DFT results

According to PET-OMat-S (machine-learned potential), Ti6Al3C2N [P6322] ((0001) plane strained biaxially by +1.5%) has an atomic volume of 14 Å^3/atom.
At the HSE06+D3(BJ) level, CTe2 [Cmce] (at 6 GPa) shows a minimum optical phonon frequency ω_min at the Γ point (imaginary modes negative) of -209.7 cm-1.
According to AK13, Sr2FeCuO4 [C2/m] has a net spin moment of 0.0 Bohr magnetons per atom.
According to DFT-r2SCAN, Ta2Pt3 [Cmcm] has an atomic volume of 16 Å^3/atom.
According to DFT-r2SCAN, Cd5Hg2Se7 [R3m] has an E_form of -0.6 eV per atom.
At the SevenNet-l3i5 (machine-learned potential) level, Zr4Cr2IrRh [P4/mmm] shows an E_form of -0.4 eV per atom.
At the PET-OMat-S (machine-learned potential) level, Hf3VO8 [Pm] (remark: doubtful) shows a minimum optical phonon frequency ω_min at the Γ point (imaginary modes negative) of 21.78 cm-1.
At the PET-MAD-S 1.6+D3(BJ) (machine-learned potential) level, BaScLiTe3 [P21/m] shows a bulk elastic modulus of 36 GPa.